(110) tetragonal Ti-W-Rh compound TiWRh2 surface (P4/mmm, No. 123), 5.9 Å thick by GGA-PBEsol -> specific surface energy 2.84 J m⁻²
cubic zirconium tantalum carbide Zr3TaC4 (Pm-3m, No. 221) by PET-OMAD-S (machine-learned potential) -> bulk modulus B 236 GPa
tetragonal SnMg2SiP4 (I-4, No. 82) by PBE+D3 -> formation energy per atom -0.41 eV/atom
tetragonal neodymium rhodium silicide NdRh2Si2 (I4/mmm, No. 139) by GGA-PBE -> near-Fermi-level density of states (DOS, window half-width ≈ 0.4 eV) 0.464 states/eV per atom
alpha-As2Se3 by PBE+D3(BJ) -> formation energy per atom -0.09 eV/atom; vs lab value: formation enthalpy -102.5 kJ/mol (monoclinic, 298.15 K)
tetragonal copper tin oxide CuSnO2 (P4mm, No. 99) by LDA (remark: doubtful: it relaxed to a cell whose proportions differ from the given one's by over 8%) -> formation energy per atom -1.00 eV/atom
hexagonal hafnium titanium molybdenum nitride Hf3TiMo2N6 (P-62m, No. 189) by PET-MAD-S 1.6 (machine-learned potential) -> mean atomic volume 10.5 Å^3/atom
Li2HCl (R-3m), (11-20) surface, 11.6 Å film by r²SCAN -> IP 5.66 eV
Sc2CO (P-6m2), (11-20) surface, 3.8 Å film by MACE-MPA-0 (machine-learned potential) -> specific surface energy 1.31 J m⁻²
(100) tetragonal YOF surface, 7.6 Å thick by r²SCAN -> EA 0.96 eV
romarchite (SnO), atomically thin sheet, 4-layer by LDA -> IP 4.51 eV; vs lab value: SnO (P4/nmm): ionisation energy 4.65 eV (film, p-type, measured in air, photoelectron spectroscopy in air)
(0001) hcp Lu surface, 8.2 Å thick by GGA-PBE -> near-Fermi-level density of states (DOS, window half-width ≈ 0.2 eV) 2.336 states/eV per atom